Calculated properties

| crystal | symmetry | case | functional | remark | result |
|---|---|---|---|---|---|
| silicon (Si) | - | Sc at an interstitial site (Scᵢ), charge 0, spin 3/2, about Td symmetry, nucleus: Si with 4 Si at 2.32 to 2.35 Å, 4.82 Å from the atom with the most spin, mean of 4 alike | r²SCAN on HSE06 geometries | the ground state is unsure; sensitive to the k-mesh | Voronoi spin population of the atom 0.009 electrons |
| β-silicon nitride | P6₃/m | Si-site Ta (Ta_Si), charge 0, spin 1/2, about Cs symmetry, nucleus: Si with 4 N at 1.73 to 1.74 Å, 4.59 Å from the atom with the most spin | HSE06 hybrid DFT | - | Voronoi spin population of the atom 0.006 electrons; integrated s spin density inside the atomic PAW sphere 0.002 electrons; p-orbital spin population in the atom's PAW sphere 0.003 electrons; d-projected spin magnetization within the atom's PAW sphere 0.001 electrons |
| bixbyite In2O3 | Ia-3 | Ti on In's site next to a vacancy of In, charge -1, spin 1/2, on the In site with 6 O at a mean 2.18 Å and the In site with 6 O at a mean 2.19 Å, about C1 symmetry, nucleus: Ti with 6 O at 1.82 to 2.22 Å, part of the defect, 5.28 Å from the atom with the most spin | PBEsol on HSE06 geometries | this charge is never the stable one | Voronoi spin population of the atom -0.001 electrons |
| monoclinic HfO2 | P21/c | N on O's site next to Si on Hf's site, charge 0, spin 1/2, on the O site with 4 Hf at a mean 2.20 Å, about C1 symmetry, nucleus: Hf with 6 O at 2.01 to 2.30 Å and 1 N at 2.38 Å, 2.38 Å from the atom with the most spin | HSE06 hybrid DFT | this charge is never the stable one | Voronoi spin population of the atom 0.001 electrons; d-projected spin magnetization within the atom's PAW sphere -0.002 electrons |
| 4H-SiC | P63mc | B on C's site next to interstitial O, 4H polytype, charge +2, spin 1/2, on the quasi-cubic site of C, about Cs symmetry, nucleus: C with 4 Si at 1.86 to 1.91 Å, 3.13 Å from the atom with the most spin, mean of 2 alike | r²SCAN on HSE06 geometries | - | Voronoi spin population of the atom 0.036 electrons |
| IGZO (InGaZnO₄) | P2/m | N at an interstitial site (Nᵢ), Ga and Zn ordered in rows, charge +2, spin 1/2, about Cs symmetry, nucleus: In with 6 O at 2.10 to 2.39 Å, 3.07 Å from the atom with the most spin, mean of 2 alike | DD-PBE0 on HSE06 geometries | - | Voronoi spin population of the atom 0.004 electrons |
| hafnium orthosilicate (HfSiO₄) | I4₁/amd | Si-site B (B_Si), charge +1, spin 1, about C2v symmetry, nucleus: Hf with 8 O at 2.11 to 2.28 Å, 3.99 Å from the atom with the most spin | PBEsol on HSE06 geometries | a lower, rearranged state exists; another electronic state than HSE06's | Voronoi spin population of the atom -0.005 electrons |
| zincblende SiGe | - | Cu at an interstitial site (Cuᵢ), an ordered alloy, charge 0, spin 1/2, about Td symmetry, nucleus: Ge with 4 Si at 2.40 to 2.43 Å and 1 Cu at 2.80 Å, 2.8 Å from the atom with the most spin, mean of 6 alike | DD-PBE0 on HSE06 geometries | probably depends on the cell's size | Voronoi spin population of the atom 0.009 electrons |
| α-quartz silicon dioxide | - | N–Mg defect pair (N_O–Mg_Si), charge +1, spin 1, about C1 symmetry, nucleus: Si with 3 O at 1.59 to 1.60 Å and 1 N at 1.93 Å, 1.93 Å from the atom with the most spin | PBEsol on HSE06 geometries | - | Voronoi spin population of the atom 0.045 electrons |
| disilicon dinitride oxide (Si₂N₂O) | Cmc2₁ | vacancy–O defect pair (V_N–O_N), charge -1, spin 1/2, about C1 symmetry, nucleus: Si with 1 O at 1.63 Å and 3 N at 1.71 to 1.73 Å, 5.26 Å from the atom with the most spin | DD-PBE0 on HSE06 geometries | - | Voronoi spin population of the atom 0.013 electrons |
| HZO (HfZrO₄) | Pc | vacancy–vacancy defect pair (V_O–V_O), polar orthorhombic phase, Hf and Zr in alternate (001) planes, charge -1, spin 1/2, on the O site with 2 Hf and 2 Zr at a mean 2.19 Å and the O site with 2 Hf and 2 Zr at a mean 2.19 Å, about C1 symmetry, nucleus: Hf with 5 O at 2.03 to 2.21 Å, 3.31 Å from the atom with the most spin | DD-PBE0 on HSE06 geometries | this charge is never the stable one | Voronoi spin population of the atom 0.067 electrons |